Computed values

With rev-vdW-DF2, we obtain for tetragonal SrWO<sub>4</sub> a ΔE<sub>f</sub> of -2.83 eV per atom. Experimentally, it has a formation enthalpy of -2.84 eV/atom (298 K).